Simulation summary

According to r²SCAN+rVV10, Ba$_3$WO$_5$Cl$_2$ in Imm2, #44 has a volumetric mass density of 5.66 g/cc and an E$_{coh}$ of 5.86 eV per atom.
At the r2SCAN meta-GGA level, ordered Na$_{0.25}$Li$_{0.75}$I in Pca2$_1$, #29 shows a volumetric mass density of 3.24 g/cc, a decomposition energy ΔE$_d$ (compound minus competing phases) of 21 meV/atom and an E$_{coh}$ of 2.75 eV per atom.
At the r²SCAN+rVV10 level, VO$_2$(ClO$_2$) in P2$_1$, #4 shows a volumetric mass density of 3.16 g/cc, a decomposition energy ΔE$_d$ (compound minus competing phases) of 200 meV/atom and an E$_{coh}$ of 4.25 eV per atom.
According to r2SCAN meta-GGA, beta-lanthanum scandium borate in R32, #155 has a volumetric mass density of 3.80 g/cc, a decomposition energy ΔE$_d$ (compound minus competing phases) of -6 meV/atom and an E$_{coh}$ of 7.04 eV per atom. In experiments on LaSc3(BO3)4 (phase not stated), the density is 3.8 g/cm³ (single crystal).
At the r2SCAN meta-GGA level, AcCu$_2$Ag$_3$ in P6/mmm, #191 shows a volumetric mass density of 9.51 g/cc, a decomposition energy ΔE$_d$ (compound minus competing phases) of 72 meV/atom, an E$_{coh}$ of 3.43 eV per atom and a DOS at E$_F$ of 0.66 per eV per atom.
According to r2SCAN meta-GGA, VMn$_2$B$_4$ in Immm, #71 has a volumetric mass density of 5.94 g/cc, a decomposition energy ΔE$_d$ (compound minus competing phases) of -13 meV/atom, an E$_{coh}$ of 5.76 eV per atom and a DOS at E$_F$ of 0.25 per eV per atom.
According to r2SCAN meta-GGA, RbAu$_3$Se$_2$ in P$\bar{3}$m1, #164 has a volumetric mass density of 7.78 g/cc, a decomposition energy ΔE$_d$ (compound minus competing phases) of -23 meV/atom and an E$_{coh}$ of 3.18 eV per atom.
At the r2SCAN meta-GGA level, InSbTe$_2$ in R$\bar{3}$m, #166 shows a volumetric mass density of 6.36 g/cc, an E$_{coh}$ of 2.57 eV per atom and a DOS at E$_F$ of 0.034 per eV per atom.
At the r2SCAN meta-GGA level, lead bismuth oxybromide in P4/mmm, #123 shows a volumetric mass density of 8.47 g/cc, a decomposition energy ΔE$_d$ (compound minus competing phases) of 18 meV/atom and an E$_{coh}$ of 3.75 eV per atom.
At the r2SCAN meta-GGA level, LuMg$_2$Ga$_2$ in I4/mmm, #139 shows a volumetric mass density of 5.87 g/cc, a decomposition energy ΔE$_d$ (compound minus competing phases) of 41 meV/atom, an E$_{coh}$ of 3.04 eV per atom and a DOS at E$_F$ of 0.29 per eV per atom.
At the r2SCAN meta-GGA level, NaZn2GaO4 in Pmn21 shows a volumetric mass density of 4.83 g/cc, a decomposition energy ΔE$_d$ (compound minus competing phases) of 12 meV/atom and an E$_{coh}$ of 4.11 eV per atom.
At the r2SCAN meta-GGA level, MgReN3 in Cc shows a volumetric mass density of 4.66 g/cc and an E$_{coh}$ of 5.07 eV per atom.